- ScZr3N3 (space group Cm): PBEsol shear modulus 124 GPa, Young's modulus 308 GPa
- Ba₂ZnBi₂ (space group Ibam, no. 72): r²SCAN+rVV10 lattice thermal conductivity along a at 300 K by the Boltzmann equation in r2SCAN 1.38 W/(m K), lattice thermal conductivity along b at 300 K by the Boltzmann equation in r2SCAN 1.08 W/(m K), lattice thermal conductivity along c at 300 K by the Boltzmann equation in r2SCAN 1.56 W/(m K), free path beyond which half of the heat is carried at 300 K by the Boltzmann equation in r2SCAN 20.4 nm, mean lattice thermal conductivity with one isotope of each element at 300 K by the Boltzmann equation in r2SCAN 1.34 W/(m K), share of the heat-carrying phonons' scattering that is by four-phonon collisions at 300 K by the Boltzmann equation in r2SCAN 6.2 %
- Ca₃Ga₄O₉ (space group Cmm2, no. 35): r2SCAN density 4.24 g/cm³, energy above competing phases -5 meV/atom, cohesive energy 5.27 eV/atom
- TlBaMg₃V₃O₁₂ (space group C2/c, no. 15): r2SCAN bulk modulus 93 GPa
- beryllium silicate (space group I4̄2d, no. 122), temperature: 300, grain: 20: r2SCAN lattice thermal conductivity in its best direction at 300 K by the Boltzmann equation in r2SCAN 85.63 W/(m K), mean lattice thermal conductivity with one isotope of each element at 300 K by the Boltzmann equation in r2SCAN 86.28 W/(m K), share of the heat-carrying phonons' scattering that is by four-phonon collisions at 300 K by the Boltzmann equation in r2SCAN 2.0 %, free path beyond which half of the heat is carried at 300 K by the Boltzmann equation in r2SCAN 124.4 nm, lattice thermal conductivity along a at 300 K by the Boltzmann equation in r2SCAN 85.63 W/(m K), lattice thermal conductivity along b at 300 K by the Boltzmann equation in r2SCAN 85.63 W/(m K)
- ilmenite-type lithium niobate: HSEsol net moment 0.0 μB/atom
- SrCa₃BiTe₃ (space group Pm3̄m, no. 221): r2SCAN energy of formation -1.6 eV/atom
- Cu₃In₂CrO₆ (space group P6₃/mcm, no. 193): r²SCAN+U density 6.15 g/cm³, energy above competing phases 24 meV/atom
- CsAgGe₂Cl₆(110) slab (space group Pa3̄, no. 205): r2SCAN surface energy 0.1 J/m2
- VMo2C2 (space group R-3m): r²SCAN with the coupling to phonons Sommerfeld coefficient γ in r2SCAN, with any correction for spin-orbit coupling 9.69 mJ/(mol K²)
- Lu₄Pt₃GeO₁₄ (space group R3̄m, no. 166), spin-restricted: r²SCAN+U volume 11 Å³/atom
- Sm₂V₂O₇ (space group Fd3̄m, no. 227): r²SCAN+U volume 12 Å³/atom
- Cs6K4Zn4Sn4Te17 (space group R3m), temperature: 300: Boltzmann equation in PET-MAD, on a structure that the potential relaxed and DFT didn't mean lattice thermal conductivity at 300 K by the Boltzmann equation in a learned potential 0.19 W/(m K), lattice thermal conductivity in its best direction at 300 K by the Boltzmann equation in a learned potential 0.19 W/(m K), lattice thermal conductivity in its worst direction at 300 K by the Boltzmann equation in a learned potential 0.18 W/(m K), ratio of the best direction's lattice thermal conductivity to the worst's at 300 K by the Boltzmann equation in a learned potential 1.09, mean lattice thermal conductivity with one isotope of each element at 300 K by the Boltzmann equation in a learned potential 0.19 W/(m K), mean width of the phonons, as a share of their frequency, at 300 K by the Boltzmann equation in a learned potential 7.30 %
- Li₃LaI₆ (space group C2/m, no. 12), wavelength: 193: HSE06 refractive index at 193 nm on HSE06's bands 2.49, birefringence at 193 nm on HSE06's bands 0.137
- TlPb₂LaSnSe₄S (space group P6₃mc, no. 186): r2SCAN volume 30 Å³/atom
- HgBe₃F₆ (space group R3m, no. 160): r²SCAN+rVV10 density 3.31 g/cm³, cohesive energy 4.86 eV/atom
- BaWSiN₄ (space group P6₃, no. 173): r2SCAN electronic permittivity by r2SCAN 5.09
- C₄H₄BBr (space group P2₁2₁2, no. 18): derived from the Bethe-Salpeter equation (on r²SCAN's bands) and from G0W0 with the Bethe-Salpeter equation (from r²SCAN) surplus of the singlet's energy over twice the triplet's 0.07 eV, energy of the lowest triplet exciton 1.02 eV
- magnesium gallate (space group Pnma, no. 62): r2SCAN net moment 0.0 μB/atom
- Mg₃VO₄ (space group Cmmm, no. 65): r²SCAN+U density 4.10 g/cm³, energy above competing phases 6 meV/atom
- BaAgCuSiTe₄ (space group I4̄, no. 82): HSE06+D3 calculated band gap 0.8 eV
- Cd₄SbPI₂ (space group Pc, no. 7): r²SCAN+rVV10 shear modulus 9 GPa, Young's modulus 24 GPa
- MgGe (space group P4/mmm), (211) surface: r2SCAN work function 3.7 eV
- Ta₂W₃Si₁₀ (space group I4/mmm, no. 139): optB88-vdW volume 14 Å³/atom
- Mg₂MnF₆ (space group P4₂/mnm, no. 136), temperature: 300: Boltzmann equation in r²SCAN+U (remark: without scattering by spins) mean lattice thermal conductivity in r2SCAN+U at 300 K 9.00 W/(m K), lattice thermal conductivity in its worst direction at 300 K by the Boltzmann equation in r2SCAN+U 8.43 W/(m K), ratio of the best direction's lattice thermal conductivity to the worst's at 300 K by the Boltzmann equation in r2SCAN+U 1.20
- Sc2ZnAl (space group Fm-3m): r²SCAN+rVV10 energy of formation -0.4 eV/atom
- Ca₆LaPt₃ (space group P6₃mc, no. 186): r2SCAN density 5.42 g/cm³, energy above competing phases 25 meV/atom, cohesive energy 4.11 eV/atom, states at Fermi level 0.53 per eV per atom
- NaNpO₄ (space group Cmmm, no. 65): r²SCAN+U net moment 0.0 μB/atom
- Hf₂CoRhSb₂ (space group I4̄2d, no. 122): Meep, on r²SCAN with the gap of HSE06 wire-grid extinction ratio at 365 nm 54.5 dB, wire-grid transmittance at 365 nm 56 %
- Cs2Al2OSe3 (space group P-1), temperature: 300: r2SCAN lattice thermal conductivity in its best direction at 300 K by the Boltzmann equation in r2SCAN 0.82 W/(m K), mean lattice thermal conductivity with one isotope of each element at 300 K by the Boltzmann equation in r2SCAN 0.42 W/(m K), share of the heat-carrying phonons' scattering that is by four-phonon collisions at 300 K by the Boltzmann equation in r2SCAN 19.0 %, free path beyond which half of the heat is carried at 300 K by the Boltzmann equation in r2SCAN 2.2 nm, lattice thermal conductivity along a at 300 K by the Boltzmann equation in r2SCAN 0.29 W/(m K), lattice thermal conductivity along b at 300 K by the Boltzmann equation in r2SCAN 0.29 W/(m K)
- Na₄Cl(0001) slab (space group R3̄m, no. 166): r2SCAN surface energy 0.2 J/m2
- GeAsSe (space group P3̄m1, no. 164): HSE06 calculated band gap 0.0 eV